According to r²SCAN+rVV10, the etch step (*Si)2(*SiF)Si• + NF3(g) → (*Si)2(*SiF)SiF + NF2(g) (the dangling bond taking F from NF3) on (2×1)-reconstructed Si(100) surface with each dimer atom capped by a single F (1.18 nm² cell) (remark: not checked against measurements) has a reactant adsorption energy (negative if bound) of -0.27 eV, a net energy change from isolated reactants to isolated products of -3.15 eV, a ΔE (separated reactants → adsorbed products) of -3.30 eV and a desorption energy E_des of the volatile product of 0.15 eV. According to HSE06-D3(BJ)//r²SCAN+rVV10, the ligand transfer F* + Si(CH3)4 → CH3* + SiF(CH3)3, which hands CH3 to a top Si atom (originally bonded to 3 O and 1 F) on α-cristobalite SiO₂(101) with 4.9 × 10¹⁴ F atoms per cm² (1.63 nm² cell) (remark: not checked against measurements) has an adsorption energy before reaction (negative if bound) of -0.40 eV, an energy of reaction between the separated reactants and the separated products of -0.28 eV, a ΔE_rxn (separated reactants → adsorbed products, before desorption) of -0.68 eV and a ΔE_des of the gaseous product of 0.40 eV.